B2AsSb in R3m, (11-20) surface, 3.6 Å film; DFT (PBE); mean distance to the nearest neighbour 2.046 Å; distance between the film's outermost nuclei 2.397 Å; shortest distance between two atoms 1.976 Å
IrPtO4 in Cmmm, (100) surface, 12.9 Å film; DFT (PBE); mean distance to the nearest neighbour 1.989 Å; distance between the film's outermost nuclei 12.24 Å; shortest distance between two atoms 1.971 Å
Mo1 S2 Se2 W1 in Pm, freestanding sheet, 1 layer; PBE+D3(BJ); mean distance to the nearest neighbour 2.445 Å; height between the outermost atoms 3.393 Å; lattice constant a 3.222 Å; lattice constant b 5.567 Å
WMo in Cmmm, (010) surface, 13.5 Å film; DFT (PBE); mean distance to the nearest neighbour 2.694 Å; distance between the film's outermost nuclei 11.07 Å; shortest distance between two atoms 2.658 Å
NbSe2 (niobium diselenide) in P6_3/mmc, freestanding sheet, 3 layers; PBE+D3(BJ); mean distance to the nearest neighbour 2.595 Å; height between the outermost atoms 15.54 Å; mean spacing of the layers 6.077 Å
Ge1 Mo2 Si5 V1 in Cm, (010) slab, 4.5 Å film; DFT (PBEsol); mean distance to the nearest neighbour 2.492 Å; distance between the film's outermost nuclei 3.464 Å; shortest distance between two atoms 2.466 Å
Ge1 Ni2 Si1 in Pmc2_1, (010) slab, 5.6 Å film; DFT-LDA; mean distance to the nearest neighbour 2.240 Å; distance between the film's outermost nuclei 4.015 Å; shortest distance between two atoms 2.205 Å
WSSe in Cm, sheet, 2 layers; r2SCAN+D3(BJ); mean distance to the nearest neighbour 2.451 Å; height between the outermost atoms 9.872 Å; mean spacing of the layers 6.418 Å
NaC (sodium carbide) in I4_1/acd, (110) slab, 7.1 Å film; DFT (PBEsol); mean distance to the nearest neighbour 1.887 Å; distance between the film's outermost nuclei 5.710 Å; shortest distance between two atoms 1.261 Å
Al2 In1 N5 Sc2 in C2/m, (100) slab, 13.2 Å film; DFT (PBEsol); mean distance to the nearest neighbour 2.036 Å; distance between the film's outermost nuclei 12.14 Å; shortest distance between two atoms 1.850 Å
Sr2F3Cl in R3m, (11-20) surface, 6.3 Å film; DFT (PBE); mean distance to the nearest neighbour 2.453 Å; distance between the film's outermost nuclei 4.737 Å; shortest distance between two atoms 2.312 Å
Cd1 Hg1 S1 Se1 in R3m, (11-20) slab, 4.2 Å film; DFT (PBEsol); mean distance to the nearest neighbour 2.489 Å; distance between the film's outermost nuclei 2.694 Å; shortest distance between two atoms 2.451 Å
Cd1 Sb2 Sn1 in P3m1, (11-20) slab, 9.2 Å film; DFT (PBEsol); mean distance to the nearest neighbour 2.769 Å; distance between the film's outermost nuclei 8.006 Å; shortest distance between two atoms 2.714 Å
Ge1 Sb2 Se1 Te3 in R3m, freestanding sheet, 1 layer; rVV10; mean distance to the nearest neighbour 2.964 Å; height between the outermost atoms 11.25 Å; lattice constant a 4.242 Å
cubic germanium monotelluride in Fm-3m, (100) slab, 18.0 Å film; DFT (PBEsol) (remark: doubtful: the cells may differ in a second way, such as a distortion that only some of them made, so their differences needn't come from the stated change); mean distance to the nearest neighbour 2.790 Å; distance between the film's outermost nuclei 14.86 Å; shortest distance between two atoms 2.748 Å
3C-aluminum nitride, (110) slab, 7.8 Å film; DFT (PBE); mean distance to the nearest neighbour 1.853 Å; distance between the film's outermost nuclei 6.209 Å; shortest distance between two atoms 1.796 Å
orthorhombic bismuth(III) selenide, freestanding sheet, 1 layer; r2SCAN+D3(BJ); mean distance to the nearest neighbour 2.773 Å; height between the outermost atoms 6.305 Å; lattice constant a 4.128 Å; lattice constant b 10.03 Å
Mo1 Re1 S4 in Pmma, freestanding sheet, 2 layers; PBE+D3(BJ); mean distance to the nearest neighbour 2.389 Å; height between the outermost atoms 9.346 Å; mean spacing of the layers 6.049 Å
Ni1 Ru1 Si1 Sn1 in Pmn2_1, (100) slab, 5.5 Å film; DFT (PBE); mean distance to the nearest neighbour 2.358 Å; distance between the film's outermost nuclei 3.907 Å; shortest distance between two atoms 2.237 Å
Cd1 Pb1 S1 Se1 in R3m, (11-20) slab, 6.1 Å film; r2SCAN meta-GGA; mean distance to the nearest neighbour 2.579 Å; distance between the film's outermost nuclei 5.285 Å; shortest distance between two atoms 2.480 Å
GaAlAs2, (11-20) film, about 10 Å thick ({110} on the underlying cubic axes), with P for the outermost As; DFT (PBE); mean distance to the nearest neighbour 2.420 Å; height between the outermost atoms 8.264 Å; distance from a replaced site to the nearest atom of the rest of the film 2.373 Å
As1 Ga3 P2 in P3m1, (11-20) slab, 7.8 Å film; DFT (PBEsol); mean distance to the nearest neighbour 2.350 Å; distance between the film's outermost nuclei 6.596 Å; shortest distance between two atoms 2.320 Å
SnGeO4 in I41md, (110) surface, 4.7 Å film; DFT (PBE); mean distance to the nearest neighbour 1.888 Å; distance between the film's outermost nuclei 4.370 Å; shortest distance between two atoms 1.827 Å
Au1 Pd1 Sn8 in C222, (010) slab, 11.6 Å film; DFT (PBEsol); mean distance to the nearest neighbour 2.767 Å; distance between the film's outermost nuclei 8.579 Å; shortest distance between two atoms 2.725 Å
Mn1 Ni1 Te2 in R3m, freestanding sheet, 4 layers; rev-vdW-DF2; mean distance to the nearest neighbour 2.559 Å; height between the outermost atoms 24.45 Å; mean spacing of the layers 6.883 Å
NaCl-type lutetium mononitride, (001) slab, 4.7 Å film; DFT (PBE); mean distance to the nearest neighbour 2.208 Å; distance between the film's outermost nuclei 2.246 Å; shortest distance between two atoms 2.208 Å
rock-salt sodium bromide in Fm-3m, (110) slab, 6.4 Å film; DFT (PBE); mean distance to the nearest neighbour 2.953 Å; distance between the film's outermost nuclei 4.255 Å; shortest distance between two atoms 2.893 Å
Ag1 Co1 in P-6m2, (11-20) slab, 9.3 Å film; DFT (PBEsol); mean distance to the nearest neighbour 2.448 Å; distance between the film's outermost nuclei 8.482 Å; shortest distance between two atoms 2.214 Å
tr6-calcium disilicide, (11-20) slab, 5.8 Å film; DFT (PBEsol); mean distance to the nearest neighbour 2.546 Å; distance between the film's outermost nuclei 4.278 Å; shortest distance between two atoms 2.338 Å
C3 Hf2 N1 Zr2 in R-3m, (11-20) slab, 6.5 Å film; DFT (PBEsol); mean distance to the nearest neighbour 2.136 Å; distance between the film's outermost nuclei 4.738 Å; shortest distance between two atoms 2.100 Å
monoclinic hafnia, (001) slab, 7.9 Å film; r2SCAN meta-GGA; mean distance to the nearest neighbour 1.987 Å; distance between the film's outermost nuclei 7.196 Å; shortest distance between two atoms 1.964 Å
CsCl-type potassium chloride, (110) slab, 7.9 Å film; r2SCAN meta-GGA; mean distance to the nearest neighbour 3.239 Å; distance between the film's outermost nuclei 5.339 Å; shortest distance between two atoms 3.214 Å